Simulation summary

intermetallic Rh$_3$Cu$_2$Ag$_2$ (Amm2); DFT-r2SCAN; magnetic moment: 0.1 μB/atom